Relaxed structures from a DFT study of Ag on Al's site in GaAl3P4 (P-43m)

They can include metastable forms and reference structures, such as a clean host or a free molecule. Learned potentials proposed many of the starting structures, and made any amorphous part.

A periodic cell (1 Ag, 17 Al, 6 Ga and 24 P atoms, charge -2), relaxed in r2SCAN:
48
Lattice="-5.4726 -5.4726 5.4726 -5.4726 5.4726 5.4726 -5.4726 0 -10.9453" pbc="T T T"
P -6.839 -1.366 -9.575
Al -8.202 -0.01 -8.163
P -6.886 1.307 -6.792
Al -8.221 -2.785 -5.46
Ga -5.53 -0.018 -5.468
Al -8.199 2.687 -5.485
P -9.535 -4.164 -4.153
P -6.865 -1.395 -4.071
P -9.586 1.367 -4.091
P -4.105 1.358 -4.112
Ag -10.95 -2.743 -2.738
Al -5.492 -2.734 -2.715
Al -8.226 -0.004 -2.697
Al -2.739 0.01 -2.736
Al -10.947 2.726 -2.737
P -6.862 -4.107 -1.367
P -4.109 -1.363 -1.364
P -12.307 1.366 -1.381
P -6.828 1.393 -1.368
P -9.582 4.105 -1.37
P -9.531 -1.32 -1.315
Al -8.225 -2.699 -0.002
Ga -16.362 -0.018 -0.006
Ga -10.917 -0.005 -0.01
Ga -5.474 0.012 0.011
Al -8.217 2.748 -0.004
P -12.305 -1.388 1.356
P -6.838 -1.363 1.394
P -9.585 1.399 1.389
P -4.087 1.365 1.369
P -6.839 4.112 1.365
Al -10.94 -2.733 2.714
Al -13.692 -0.009 2.69
Al -8.211 0.025 2.737
Al -5.457 2.74 2.716
Al -5.482 -2.734 2.758
P -6.844 -4.115 4.113
P -9.583 -1.365 4.081
P -4.116 -1.39 4.117
P -6.836 1.4 4.083
P -4.082 4.078 4.072
Al -8.195 -2.7 5.476
Ga -10.947 0.011 5.46
Ga -5.501 -0.004 5.48
Al -8.203 2.747 5.478
P -6.888 -1.317 6.785
P -9.593 1.391 6.841
Al -8.193 -0.004 8.169

A periodic cell (1 Ag, 17 Al, 6 Ga and 24 P atoms), relaxed in r2SCAN:
48
Lattice="-5.4726 -5.4726 5.4726 -5.4726 5.4726 5.4726 -5.4726 0 -10.9453" pbc="T T T"
P -6.828 -1.319 -9.558
P -9.534 -1.355 -6.85
P -6.945 1.429 -6.732
Al -8.117 -2.731 -5.548
Ga -5.47 0.059 -5.468
Al -8.303 2.747 -5.399
P -9.476 -4.044 -4.211
P -6.817 -1.37 -4.119
P -9.623 1.317 -4.063
Al -5.518 2.728 -2.753
Ag -10.948 -2.765 -2.737
Al -8.22 -0.059 -2.733
Al -2.737 -0.018 -2.735
Al -10.945 2.749 -2.736
P -4.096 -1.38 -1.357
P -12.268 1.318 -1.412
P -6.869 1.349 -1.375
P -9.59 4.154 -1.387
P -6.818 -4.088 -1.345
P -9.488 -1.437 -1.27
Ga -10.935 -0.059 -0.004
Ga -5.483 -0.01 -0.001
Al -8.228 2.752 -0.027
Al -8.141 -2.753 0.081
P -4.131 1.385 1.347
P -9.567 -4.098 1.398
P -12.358 -1.355 1.38
P -6.804 -1.366 1.416
P -9.57 1.364 1.353
P -6.852 4.095 1.358
Al -8.213 0.001 2.737
Al -13.682 0.071 2.741
Al -2.736 0.071 2.73
Al -10.93 2.734 2.735
Al -5.495 2.734 2.74
Al -5.431 -2.739 2.752
P -6.851 -4.095 4.076
P -9.619 -1.371 4.058
P -6.853 1.362 4.122
P -4.132 4.103 4.115
Al -8.278 -2.752 5.393
Ga -5.476 -5.414 5.465
Ga -5.485 -0.059 5.476
Ga -10.936 -0.009 5.472
Al -8.194 2.752 5.501
P -6.937 -1.433 6.744
P -9.554 1.353 6.848
Al -8.202 -0.054 8.202

A periodic cell (1 Ag, 17 Al, 6 Ga and 24 P atoms, atomic moments summing to 1.1 μB), relaxed in r2SCAN:
48
Lattice="-5.4726 -5.4726 5.4726 -5.4726 5.4726 5.4726 -5.4726 0 -10.9453" pbc="T T T"
P -6.849 -1.348 -9.561
P -6.959 1.352 -6.782
Al -8.164 -2.737 -5.499
Ga -10.944 -0.02 -5.453
Ga -5.471 0.027 -5.498
Ga -10.946 -5.444 -5.45
Al -8.256 2.74 -5.446
P -9.46 -4.123 -4.159
P -6.821 -1.366 -4.116
P -9.599 1.363 -4.082
Al -8.181 0.012 -2.761
Ag -10.948 -2.798 -2.742
Al -2.737 -0.002 -2.736
Al -10.947 2.749 -2.737
P -4.099 -1.375 -1.372
P -12.294 1.365 -1.392
P -6.836 1.377 -1.374
P -9.57 4.122 -1.385
P -9.495 -1.333 -1.346
Al -8.184 -2.757 -0.001
Ga -10.95 -0.018 -0.019
Ga -5.478 -0.008 -0.007
Al -8.213 2.746 -0.014
P -9.566 -4.104 1.361
P -12.3 -1.391 1.36
P -6.847 -1.365 1.372
P -9.57 1.366 1.356
P -4.128 1.36 1.372
P -6.847 4.099 1.373
Al -10.932 -2.744 2.729
Al -5.491 -2.74 2.744
Al -13.646 -0.005 2.723
Al -8.211 0.004 2.737
Al -2.772 -0.004 2.749
Al -10.938 2.734 2.729
Al -5.484 2.733 2.744
P -6.854 -4.101 4.113
P -9.576 -1.368 4.1
P -4.119 -1.39 4.114
P -12.293 1.36 4.102
P -6.852 1.365 4.118
P -4.128 4.107 4.114
Al -8.237 -2.754 5.475
Ga -10.942 -0.007 5.478
Al -8.207 2.746 5.488
P -6.931 -1.33 6.823
P -9.588 1.381 6.847
Al -8.243 0.017 8.231

A periodic cell (1 Ag, 17 Al, 6 Ga and 24 P atoms, charge +2, atomic moments summing to 1.1 μB), relaxed in r2SCAN:
48
Lattice="-5.4726 -5.4726 5.4726 -5.4726 5.4726 5.4726 -5.4726 0 -10.9453" pbc="T T T"
P -6.843 -1.358 -9.569
P -9.563 -1.358 -6.85
P -6.924 1.356 -6.747
Al -8.15 -2.696 -5.523
Ga -5.415 0.013 -5.462
Al -8.269 2.78 -5.423
P -9.502 -4.111 -4.187
P -6.821 -1.366 -4.113
P -9.601 1.348 -4.088
P -4.103 1.375 -4.079
Al -8.192 -0.006 -2.772
Ag -10.952 -2.734 -2.734
Al -13.704 -0.001 -2.705
Al -2.736 -0.018 -2.737
Al -5.494 2.725 -2.73
Al -10.947 2.75 -2.735
P -4.098 -1.373 -1.365
P -6.858 1.349 -1.366
P -12.294 1.35 -1.383
P -9.574 4.114 -1.378
P -9.5 -1.365 -1.281
Ga -10.968 -0.005 0.017
Ga -5.477 -0.016 -0.007
Ga -0.058 0.016 -0.015
Al -8.206 2.738 -0.01
Al -8.155 -2.786 0.056
P -12.33 -1.358 1.382
P -6.827 -1.364 1.382
P -9.558 1.362 1.362
P -4.131 1.377 1.359
P -6.847 4.1 1.365
Al -5.454 -2.743 2.727
Al -8.211 -0.014 2.736
Al -2.748 0.025 2.69
Al -10.924 2.731 2.737
Al -5.498 2.732 2.737
Al -13.667 0.025 2.78
P -6.846 -4.093 4.079
P -9.595 -1.367 4.086
P -12.288 1.378 4.115
P -6.862 1.36 4.112
P -4.128 4.107 4.113
Al -8.264 -2.782 5.417
Ga -10.941 -0.016 5.476
Ga -5.451 -0.005 5.452
Al -8.213 2.737 5.483
P -6.928 -1.358 6.757
P -9.567 1.354 6.838

A periodic cell (1 Ag, 17 Al, 6 Ga and 24 P atoms, charge +4), relaxed in r2SCAN with forces of up to 0.12 eV/Å left:
48
Lattice="-5.4726 -5.4726 5.4726 -5.4726 5.4726 5.4726 -5.4726 0 -10.9453" pbc="T T T"
P -6.863 -1.393 -9.536
P -6.921 1.165 -6.643
Al -8.244 -2.563 -5.523
Ga -5.375 -0.051 -5.42
Al -8.241 2.73 -5.434
P -6.769 -1.423 -4.065
P -9.642 1.363 -4.115
P -4.114 1.374 -4.079
P -9.197 -3.503 -3.495
Al -8.187 0.039 -2.87
Al -2.723 -0.006 -2.751
Ag -11.54 -2.726 -2.704
Al -10.934 2.748 -2.715
Al -5.477 2.729 -2.697
P -9.272 -1.955 -1.989
P -15.005 -1.391 -1.393
P -4.076 -1.337 -1.362
P -6.88 1.326 -1.398
P -12.391 1.438 -1.35
P -9.57 4.074 -1.337
Al -8.159 -2.871 0.011
Ga -5.482 -0.015 -0.029
Al -8.162 2.731 -0.012
Ga -11.263 0.318 0.313
P -6.89 -1.372 1.304
P -4.11 1.362 1.347
P -12.374 -1.36 1.419
P -9.52 1.36 1.363
P -6.829 4.112 1.357
Al -5.5 -2.727 2.678
Al -8.2 -0.039 2.74
Al -2.782 -0.007 2.717
Al -5.48 2.73 2.679
Al -10.856 2.712 2.793
Al -13.627 -0.016 2.92
P -6.884 1.429 4.031
P -6.828 -4.076 4.092
P -9.555 -1.39 4.1
P -4.2 -1.327 4.083
P -12.163 1.32 4.162
Ga -5.744 5.179 5.201
Ga -5.521 0.123 5.367
Al -8.213 -2.764 5.473
Ga -10.868 -0.061 5.52
Al -8.226 2.727 5.459
P -6.916 -1.167 6.707
P -9.584 1.393 6.833
Al -8.249 0.068 8.213

A periodic cell (1 Ag, 17 Al, 6 Ga and 24 P atoms, charge -1, atomic moments summing to 0.6 μB), relaxed in r2SCAN:
48
Lattice="-5.4726 -5.4726 5.4726 -5.4726 5.4726 5.4726 -5.4726 0 -10.9453" pbc="T T T"
P -6.831 -1.343 -9.569
Al -8.204 0.031 -8.193
P -9.558 -1.371 -6.84
P -6.921 1.369 -6.758
Ga -10.919 -5.448 -5.48
Al -8.165 -2.757 -5.505
Ga -5.499 0.023 -5.468
Al -8.255 2.72 -5.439
P -9.499 -4.105 -4.185
P -6.839 -1.38 -4.095
P -9.604 1.341 -4.078
P -4.103 1.366 -4.09
Al -5.495 2.734 -2.753
Ag -10.948 -2.752 -2.739
Al -5.473 -2.737 -2.728
Al -8.225 -0.034 -2.714
Al -2.738 -0.004 -2.736
Al -10.946 2.736 -2.738
P -6.841 -4.097 -1.357
P -4.103 -1.371 -1.362
P -12.287 1.342 -1.397
P -6.849 1.367 -1.371
P -9.588 4.128 -1.377
P -9.506 -1.381 -1.285
Al -8.181 -2.73 0.045
Ga -10.926 -0.032 -0.007
Ga -5.477 0 0.007
Al -8.22 2.751 -0.016
P -12.333 -1.371 1.37
P -6.821 -1.364 1.405
P -9.575 1.382 1.368
P -4.107 1.376 1.357
P -6.844 4.103 1.364
Al -13.688 0.03 2.719
Al -8.212 0.015 2.737
Al -5.476 2.734 2.73
Al -5.454 -2.735 2.754
P -6.845 -4.104 4.09
P -9.602 -1.366 4.068
P -6.847 1.381 4.106
P -4.109 4.092 4.093
Al -8.24 -2.728 5.428
Ga -10.943 0.001 5.465
Ga -5.494 -0.033 5.478
Al -8.201 2.751 5.491
P -6.919 -1.378 6.758
P -9.574 1.369 6.845
Al -8.196 -0.031 8.185

A periodic cell (1 Ag, 17 Al, 6 Ga and 24 P atoms, charge +1, atomic moments summing to 1.6 μB), relaxed in r2SCAN:
48
Lattice="-5.4726 -5.4726 5.4726 -5.4726 5.4726 5.4726 -5.4726 0 -10.9453" pbc="T T T"
P -6.906 1.295 -6.77
Al -8.196 -2.711 -5.486
Ga -5.44 -0.022 -5.454
Al -8.225 2.76 -5.457
P -9.523 -4.17 -4.168
P -6.842 -1.375 -4.093
P -9.582 1.373 -4.103
P -4.105 1.368 -4.096
Al -8.192 0.023 -2.76
Ag -10.952 -2.734 -2.731
Al -13.701 0.023 -2.714
Al -2.738 -0.007 -2.737
Al -10.948 2.742 -2.736
Al -5.47 2.732 -2.73
P -4.103 -1.369 -1.37
P -12.314 1.375 -1.367
P -6.839 1.368 -1.364
P -9.572 4.093 -1.366
P -9.518 -1.302 -1.3
Al -8.193 -2.762 0.02
Ga -10.97 0.023 0.023
Ga -5.473 -0.011 -0.004
Al -8.201 2.734 0.002
P -12.312 -1.37 1.376
P -6.843 -1.363 1.372
P -9.567 1.376 1.375
P -4.112 1.367 1.363
P -6.842 4.105 1.37
Al -5.478 -2.741 2.729
Al -8.209 -0.001 2.735
Al -2.75 -0.013 2.703
Al -10.941 2.731 2.747
Al -5.481 2.732 2.726
Al -13.67 -0.011 2.769
P -6.844 -4.104 4.094
P -9.575 -1.364 4.098
P -4.109 -1.372 4.099
P -12.307 1.367 4.111
P -6.852 1.376 4.099
P -4.107 4.097 4.095
Ga -5.448 0.023 5.447
Al -8.226 -2.762 5.452
Ga -10.945 -0.012 5.474
Al -8.219 2.733 5.471
Ga -5.508 5.453 5.452
P -6.903 -1.3 6.771
P -9.583 1.368 6.836
P -6.847 4.093 6.837

A periodic cell (1 Ag, 17 Al, 6 Ga and 24 P atoms, charge +3, atomic moments summing to 0.5 μB), relaxed in r2SCAN:
48
Lattice="-5.4726 -5.4726 5.4726 -5.4726 5.4726 5.4726 -5.4726 0 -10.9453" pbc="T T T"
P -6.848 -1.354 -9.566
P -6.949 1.358 -6.759
Al -8.147 -2.691 -5.529
Ga -10.916 -0.01 -5.483
Ga -5.41 0.013 -5.473
Al -8.271 2.783 -5.417
P -9.48 -4.11 -4.178
P -6.822 -1.361 -4.122
P -9.606 1.358 -4.09
Al -8.176 0.013 -2.79
Ag -10.948 -2.768 -2.735
Al -13.719 0.016 -2.687
Al -2.736 -0.018 -2.738
Al -5.475 2.721 -2.726
Al -10.947 2.754 -2.734
P -4.1 -1.37 -1.373
P -12.29 1.36 -1.381
P -6.85 1.358 -1.368
P -9.57 4.118 -1.379
P -9.499 -1.344 -1.315
Al -8.163 -2.801 0.032
Ga -10.974 -0.007 0.008
Ga -5.477 -0.02 -0.012
Ga -0.066 0.012 -0.007
Al -8.201 2.739 -0.01
P -9.573 -4.096 1.383
P -12.313 -1.364 1.378
P -6.84 -1.359 1.365
P -9.55 1.362 1.358
P -4.142 1.373 1.365
P -6.843 4.101 1.374
Al -5.473 -2.75 2.722
Al -8.21 -0.018 2.737
Al -2.767 0.007 2.69
Al -10.924 2.731 2.727
Al -5.499 2.73 2.747
Al -13.649 0.006 2.782
P -6.848 -4.091 4.091
P -9.583 -1.363 4.103
P -4.108 -1.367 4.098
P -12.279 1.375 4.108
P -6.866 1.358 4.121
P -4.128 4.112 4.122
Al -8.257 -2.798 5.442
Ga -10.944 -0.02 5.479
Al -8.217 2.737 5.483
P -6.927 -1.341 6.794
P -9.575 1.361 6.836

A periodic cell (1 Ag, 35 Al, 12 Ga and 48 P atoms, charge -2), relaxed in r2SCAN:
96
Lattice="5.4726 10.9453 5.4726 5.4726 5.4726 -10.9453 -5.4726 10.9453 -5.4726" pbc="T T T"
Al 0.002 13.697 -13.682
Al 2.723 21.874 -13.643
P 1.364 15.062 -12.315
P 4.082 17.784 -12.322
Al 2.723 13.684 -10.959
Ga -0.054 16.421 -10.956
Al 2.717 19.189 -10.959
Al 2.758 8.24 -10.931
Ga 0.012 10.943 -10.949
Ga 5.424 10.933 -10.939
Al -2.736 13.676 -10.938
Ga 5.466 21.893 -10.947
P 4.064 9.616 -9.621
P 1.365 12.326 -9.579
P -1.378 15.027 -9.551
P 4.102 15.044 -9.58
P 1.365 17.782 -9.589
P 6.838 17.776 -9.568
P 4.113 20.518 -9.567
Al 2.75 10.925 -8.25
Al 2.75 5.467 -8.163
Al 0.026 8.198 -8.21
Ag 5.473 8.205 -8.21
Al -2.718 10.936 -8.212
Al -0.002 13.666 -8.219
Al 5.471 13.665 -8.211
Al 2.723 16.415 -8.223
Al 5.473 19.162 -8.21
Al 2.738 21.889 -8.212
Al 8.208 21.886 -8.206
P -1.345 12.307 -6.86
P 4.106 17.775 -6.855
P 6.836 20.513 -6.855
P 4.054 6.794 -6.8
P 1.386 9.566 -6.842
P 6.884 9.618 -6.798
P 4.103 12.302 -6.846
P 1.368 15.037 -6.848
P 6.841 15.043 -6.843
P 9.578 17.776 -6.831
P 1.366 20.514 -6.845
P 4.106 23.259 -6.846
Ga 0.007 5.472 -5.458
Al -2.728 8.203 -5.476
Al 2.747 8.158 -5.479
Ga -5.416 10.942 -5.469
Ga 0.007 10.93 -5.486
Ga 5.518 10.934 -5.482
Al -2.746 13.629 -5.466
Al 2.741 13.664 -5.483
Al 8.223 13.687 -5.459
Ga -0.009 16.399 -5.474
Ga 5.484 16.419 -5.462
Al 2.744 19.144 -5.483
P -4.057 12.264 -4.151
P 1.363 6.834 -4.072
P -1.348 9.557 -4.112
P 4.104 9.572 -4.116
P 1.371 12.31 -4.1
P 6.845 12.336 -4.082
P -1.382 15.042 -4.107
P 4.101 15.038 -4.104
P 9.583 15.061 -4.106
P 1.372 17.777 -4.117
P 6.863 17.777 -4.1
P 4.114 20.506 -4.111
Al 5.469 8.2 -2.754
Al -2.75 10.943 -2.784
Al 0.001 2.726 -2.716
Al 2.723 5.448 -2.724
Al -0.01 8.196 -2.74
Al 2.737 10.922 -2.745
Al -0.02 13.671 -2.741
Al 5.469 13.676 -2.722
Al 2.736 16.409 -2.739
Al 0.016 19.145 -2.743
P 1.364 4.094 -1.351
P 4.101 6.838 -1.373
P -1.383 6.861 -1.387
P 1.362 9.567 -1.371
P 4.086 12.309 -1.373
P 1.365 15.039 -1.374
P 6.819 15.028 -1.355
P -1.359 17.806 -1.378
P 4.107 17.779 -1.376
P 1.389 20.496 -1.402
Al 2.724 8.193 0.004
Ga -0.013 10.95 -0.012
Ga 5.469 10.942 -0.001
Al 2.727 13.674 0.008
P 1.367 6.828 1.368
P 4.104 9.564 1.365
P 6.841 12.305 1.373
P 4.103 15.036 1.372
P 1.369 17.786 1.37
Al 2.749 10.941 2.747

A periodic cell (1 Ag, 35 Al, 12 Ga and 48 P atoms, atomic moments summing to 1.1 μB), relaxed in r2SCAN:
96
Lattice="5.4726 10.9453 5.4726 5.4726 5.4726 -10.9453 -5.4726 10.9453 -5.4726" pbc="T T T"
Al 0 13.691 -13.681
Al 2.743 21.877 -13.672
P 1.37 15.052 -12.309
Ga 5.463 5.493 -10.936
Ga 5.444 10.94 -10.941
Al 2.735 13.683 -10.946
Ga 0.006 16.424 -10.942
Al 2.777 19.146 -10.906
P 4.008 9.606 -9.651
P 1.351 12.332 -9.578
P 6.835 12.295 -9.567
P 4.106 15.044 -9.573
P -1.385 15.053 -9.573
P 1.375 17.781 -9.566
P 4.125 20.531 -9.555
Ag 5.468 8.307 -8.229
Al 2.72 10.945 -8.239
Al -0.011 13.694 -8.211
Al 5.474 13.672 -8.207
Al 2.737 16.408 -8.203
Al -0.001 19.147 -8.211
Al 5.474 19.152 -8.21
Al 2.734 21.891 -8.208
P 1.362 9.58 -6.85
P 4.104 12.297 -6.855
P 6.817 20.537 -6.87
P 4.075 6.804 -6.806
P 6.939 9.582 -6.756
P -1.375 12.317 -6.844
P 1.37 15.041 -6.839
P 6.84 15.049 -6.845
P 4.1 17.788 -6.846
P 9.569 17.797 -6.843
P 1.364 20.522 -6.846
P 4.095 23.273 -6.849
Al -2.735 8.216 -5.469
Al 2.731 8.228 -5.478
Ga 0 10.949 -5.476
Ga 5.48 10.928 -5.483
Al -2.732 13.702 -5.468
Al 2.741 13.665 -5.48
Al 8.207 13.684 -5.477
Ga 0.004 16.418 -5.471
Ga 5.471 16.418 -5.475
Al 2.735 19.157 -5.477
Al 8.174 19.179 -5.503
Ga 5.467 21.901 -5.48
P 1.367 6.838 -4.105
P -1.357 9.576 -4.106
P 4.107 9.574 -4.106
P -4.049 12.274 -4.118
P 1.373 12.309 -4.104
P 6.846 12.318 -4.105
P -1.356 15.049 -4.098
P 4.099 15.047 -4.113
P 9.575 15.053 -4.11
P 1.373 17.792 -4.104
P 6.834 17.797 -4.114
P 4.099 20.53 -4.109
Al 8.204 16.426 -2.759
Al -0.001 2.738 -2.732
Al -2.738 5.478 -2.741
Al 2.731 5.475 -2.731
Al 0.007 8.215 -2.735
Al -2.718 10.94 -2.718
Al 2.741 10.941 -2.737
Al 0.01 13.677 -2.732
Al 5.467 13.681 -2.746
Al 2.735 16.415 -2.739
Al 0.003 19.157 -2.735
Al 5.466 19.157 -2.742
Al 2.731 21.896 -2.739
P 1.359 4.109 -1.361
P 4.101 6.841 -1.367
P -1.374 6.853 -1.381
P 1.381 9.57 -1.363
P -1.351 12.311 -1.358
P 4.103 12.318 -1.372
P 1.373 15.05 -1.366
P 6.835 15.055 -1.378
P -1.366 17.795 -1.367
P 4.097 17.792 -1.375
P 1.369 20.53 -1.366
Al 2.733 8.193 0.012
Ga 0.011 10.937 0.008
Ga 5.472 10.945 -0.001
Al 2.739 13.682 0.004
Al 8.202 13.688 -0.007
Ga 0.003 16.422 0.002
Ga 5.466 16.422 -0.005
P 4.104 9.573 1.369
P 1.377 12.312 1.374
P 6.838 12.322 1.366
P 4.106 15.052 1.369
P 1.37 17.799 1.368
Al 2.743 10.941 2.741

A periodic cell (1 Ag, 35 Al, 12 Ga and 48 P atoms, charge -1, atomic moments summing to 0.6 μB), relaxed in r2SCAN:
96
Lattice="5.4726 10.9453 5.4726 5.4726 5.4726 -10.9453 -5.4726 10.9453 -5.4726" pbc="T T T"
Al 0.002 13.707 -13.683
Al 2.722 21.851 -13.666
P 4.088 12.328 -12.325
P 1.364 15.077 -12.318
Ga 0.005 10.952 -10.952
Al 2.724 13.688 -10.958
Ga -0.03 16.444 -10.951
Ga 5.432 10.919 -10.947
Al 2.764 19.154 -10.913
P 4.037 9.575 -9.646
P 1.373 12.321 -9.582
P 6.834 12.285 -9.577
P -1.374 15.046 -9.567
P 4.106 15.038 -9.578
P 1.373 17.779 -9.567
P 6.842 17.78 -9.573
P 4.126 20.528 -9.557
Al 2.751 5.504 -8.188
Al 0.008 8.206 -8.212
Ag 5.476 8.208 -8.212
Al 2.746 10.913 -8.242
Al 0.008 13.678 -8.229
Al 5.472 13.656 -8.211
Al 2.736 16.404 -8.211
Al 0.001 19.148 -8.211
Al 5.474 19.152 -8.211
Al 2.742 21.893 -8.207
Al 8.203 21.894 -8.212
P -1.34 12.309 -6.878
P 4.102 17.78 -6.851
P 6.82 20.525 -6.868
P 4.038 6.85 -6.767
P 1.37 9.576 -6.843
P 6.911 9.568 -6.761
P 4.105 12.288 -6.848
P 1.374 15.033 -6.845
P 6.838 15.04 -6.845
P 1.37 20.521 -6.843
P 4.105 23.274 -6.849
Al 2.737 2.743 -5.472
Ga 0 5.479 -5.466
Al -2.735 8.215 -5.477
Ga 0.001 10.942 -5.482
Ga 5.496 10.917 -5.474
Ga -5.441 10.981 -5.468
Al -2.709 13.663 -5.508
Al 2.744 13.659 -5.479
Al 8.22 13.691 -5.464
Ga 0.004 16.407 -5.475
Ga 5.474 16.415 -5.471
Al 2.742 19.15 -5.479
Al 8.188 19.17 -5.499
Al 2.705 8.197 -5.444
P -4.024 12.315 -4.17
P 1.346 6.839 -4.068
P -1.362 9.575 -4.111
P 4.101 9.572 -4.097
P 1.373 12.307 -4.099
P 6.847 12.325 -4.094
P -1.366 15.043 -4.112
P 4.103 15.039 -4.107
P 9.583 15.078 -4.105
P 1.373 17.784 -4.11
P 6.843 17.786 -4.111
P 4.11 20.517 -4.114
Al -2.742 10.966 -2.765
Al -0.002 2.734 -2.734
Al 2.727 5.462 -2.731
Al -0.019 8.209 -2.732
Al 2.735 10.93 -2.732
Al -0.004 13.675 -2.739
Al 5.475 13.682 -2.729
Al 2.737 16.41 -2.74
Al 0.006 19.148 -2.738
Al 2.746 21.887 -2.748
P 1.365 4.1 -1.369
P 4.103 6.836 -1.371
P 1.365 9.563 -1.364
P -1.368 12.311 -1.369
P 4.094 12.316 -1.371
P 1.367 15.046 -1.372
P 6.838 15.055 -1.367
P -1.373 17.789 -1.377
P 4.099 17.787 -1.377
P 1.374 20.521 -1.385
Al 2.727 8.186 0.006
Ga -0.001 10.941 -0.002
Ga 5.469 10.943 -0.002
Al 2.732 13.68 0.005
Ga 0 16.423 -0.001
P 4.103 9.564 1.365
P 6.84 12.314 1.365
P 4.099 15.049 1.367
P 1.368 17.799 1.368
Al 2.74 10.934 2.736
P 4.096 12.312 4.094

A periodic cell (1 Ag, 35 Al, 12 Ga and 48 P atoms, charge +1, atomic moments summing to 1.7 μB), relaxed in r2SCAN:
96
Lattice="5.4726 10.9453 5.4726 5.4726 5.4726 -10.9453 -5.4726 10.9453 -5.4726" pbc="T T T"
Al 2.741 16.409 -13.67
P 4.099 12.314 -12.316
P 1.366 15.042 -12.312
P 4.103 23.261 -12.312
Al 2.742 13.686 -10.937
Ga 0.008 16.41 -10.934
Ga 5.473 16.423 -10.943
Al 2.741 19.142 -10.935
P 4.068 9.631 -9.625
P 1.375 12.306 -9.577
P -1.373 15.037 -9.569
P 4.107 15.054 -9.575
P 1.365 17.786 -9.57
P 6.84 17.79 -9.574
P 4.105 20.524 -9.576
Ag 5.483 8.19 -8.198
Al 2.733 10.956 -8.176
Al 0.011 13.685 -8.203
Al 5.474 13.691 -8.207
Al 2.739 16.416 -8.206
Al 0.004 19.158 -8.202
Al 5.472 19.154 -8.209
Al 2.738 21.882 -8.205
Al 5.472 24.62 -8.21
P -1.367 12.31 -6.851
P 4.036 6.788 -6.778
P 1.361 9.577 -6.838
P 6.885 9.644 -6.785
P 4.104 12.329 -6.836
P 1.371 15.054 -6.838
P 6.84 15.057 -6.84
P 4.102 17.79 -6.846
P 1.368 20.525 -6.838
P 6.842 20.522 -6.842
P 4.101 23.262 -6.843
Al 2.721 8.232 -5.453
Ga -0.002 10.953 -5.467
Ga 5.45 10.964 -5.454
Al -2.721 13.705 -5.49
Al 2.731 13.69 -5.464
Al 8.202 13.682 -5.479
Ga 0.002 16.427 -5.477
Ga 5.467 16.422 -5.474
Al 8.202 19.136 -5.482
Al 2.737 19.155 -5.476
Ga 5.471 21.887 -5.475
P -4.05 12.26 -4.177
P 1.362 6.836 -4.097
P -1.364 9.572 -4.11
P 4.103 9.582 -4.094
P 1.368 12.317 -4.102
P 6.85 12.321 -4.093
P 9.578 15.046 -4.107
P -1.36 15.051 -4.107
P 4.103 15.054 -4.104
P 1.374 17.788 -4.107
P 6.838 17.792 -4.099
P 4.103 20.523 -4.107
Al 8.194 16.405 -2.752
Al -0.006 19.148 -2.752
Al 2.744 5.477 -2.739
Al 0.005 8.219 -2.73
Al 2.732 10.951 -2.731
Al 0.005 13.685 -2.733
Al 5.46 13.682 -2.737
Al 2.733 16.417 -2.736
Al 5.464 19.157 -2.735
Al 2.735 21.887 -2.741
P 1.368 4.104 -1.38
P 4.101 6.847 -1.374
P 1.368 9.583 -1.366
P -1.372 12.319 -1.376
P 4.098 12.318 -1.367
P 6.834 15.043 -1.366
P 1.368 15.053 -1.368
P 4.101 17.787 -1.373
P 1.369 20.508 -1.38
Ga 0.033 5.492 -0.015
Al 2.74 8.216 -0.006
Ga 5.472 10.949 -0.003
Al 2.731 13.682 0
Al 8.207 13.677 -0.001
Ga 0.002 16.416 0.002
Ga 5.467 16.42 -0.001
Al 2.737 19.151 -0.001
P 1.373 6.855 1.37
P 4.103 9.579 1.364
P 6.843 12.312 1.37
P 4.1 15.05 1.364
P 1.373 17.789 1.371
Al 2.746 5.482 2.714
Al 2.732 10.941 2.728
Al 5.472 13.683 2.723
Al 2.736 16.41 2.734
P 4.102 12.317 4.09
Ga 5.456 10.933 5.45

The host's own cell (GaAl3P4), relaxed in HSE06 with the lattice held:
{"group": "P-43m", "cell": {"a": 5.473}, "sites": [["Al", "3c", 0, 0.5, 0.5], ["Ga", "1a", 0, 0, 0], ["P", "4e", 0.2504, 0.2504, 0.2504]]}

A periodic cell (1 Ag, 17 Al, 6 Ga and 24 P atoms, charge +2, net moment 2 μB), relaxed in HSE06:
48
Lattice="-5.4726 -5.4726 5.4726 -5.4726 5.4726 5.4726 -5.4726 0 -10.9453" pbc="T T T"
P -6.906 1.3 -6.723
Al -8.178 -2.689 -5.506
Ga -5.414 -0.024 -5.438
Al -8.236 2.772 -5.435
P -9.468 -4.153 -4.159
P -6.829 -1.38 -4.103
P -9.593 1.373 -4.102
P -4.1 1.366 -4.077
Ag -10.98 -2.757 -2.764
Al -8.189 0.015 -2.797
Al -2.728 -0.016 -2.73
Al -10.945 2.748 -2.735
Al -5.47 2.723 -2.717
P -15.048 -1.366 -1.366
P -4.098 -1.376 -1.373
P -12.316 1.378 -1.379
P -6.857 1.351 -1.364
P -9.573 4.093 -1.365
P -9.519 -1.328 -1.314
Al -8.187 -2.803 0.022
Ga -11.007 0.006 0.008
Ga -5.471 -0.012 -0.011
Ga -0.048 -0.001 -0.007
Al -8.206 2.729 -0.002
P -12.315 -1.372 1.388
P -6.855 -1.36 1.356
P -1.371 -1.371 1.372
P -9.568 1.353 1.359
P -4.112 1.367 1.365
P -6.843 4.096 1.369
Al -5.484 -2.738 2.723
Al -8.214 -0.012 2.735
Al -2.743 -0.001 2.702
Al -10.933 2.725 2.743
Al -5.479 2.74 2.727
Al -13.655 -0.017 2.794
P -6.843 -4.097 4.1
P -9.582 -1.364 4.104
P -4.116 -1.364 4.093
P -12.289 1.364 4.111
P -6.856 1.38 4.085
Ga -5.447 0.04 5.43
Al -8.229 -2.767 5.455
Ga -10.942 -0.015 5.485
Al -8.213 2.736 5.471
P -6.916 -1.258 6.762
P -9.588 1.381 6.833
Al -8.249 0.041 8.235
